DFT results

Q: What does r2SCAN on HSE06 geometries give for a nitrogen–silicon divacancy (V_N–V_Si) in β-trisilicon tetranitride (charge +1, spin 1, on the N site with 3 Si at a mean 1.73 Å, about C1 symmetry, nucleus: N with 3 Si at 1.73 to 1.75 Å, 2.61 Å from the atom with the most spin)?
A: The ¹⁴N NQCC is -1.80 MHz and the local spin population from Voronoi analysis is 0.099 electrons.